Simulation summary

At the HSE level, a C dangling bond (backed by three Si, a C adatom over a second-layer C) with added Cl near the interface of SiO2 on the polar faces of 4H-SiC (0.4 Å into the amorphous SiO2 from interface 1, the Si face, (0001), of 4H-SiC against SiO2) (remark: one site in one model) shows a net spin moment of the cell at charge +1 of 1 μ_B, a d(Cl–C), shortest bond of the Cl atom, q = +1 of 1.719 Å, an IAO charge of the Cl atom, charge state +1 of 0.17 e and a max. Hirshfeld spin per atom (C, q = +1) of 0.28 μ_B.
According to HSE, an O vacancy with added H near the interface of orthorhombic HfO2(100) on amorphous SiO2 (0.7 Å into the orthorhombic HfO2 from interface 1) (remark: one site in one model) has a net spin moment of the cell at charge 0 of 1 μ_B, a d(H–Hf), shortest bond of the H atom, q = 0 of 1.975 Å, an IAO charge of the H atom, charge state 0 of -0.29 e and a max. Hirshfeld spin per atom (Hf, q = 0) of 0.39 μ_B.